As on Si's site next to a vacancy of O in alpha-quartz SiO2 (P3221) (charge 0, spin 1/2, about C1 symmetry, nucleus: O with 1 Si at 1.62 Å and 1 As at 1.77 Å, 3.42 Å from the atom with the most spin) was studied in DD-PBE0 on HSE06 geometries, where its isotropic ¹⁷O hyperfine coupling a equals 15.1 MHz, its axial ¹⁷O hyperfine coupling b (A∥ = a + 2b) equals -2.20 MHz, its quadrupole coupling eQVzz/h of ¹⁷O equals -7.51 MHz and its net spin on the atom (in its Voronoi cell) equals 0.006 electrons.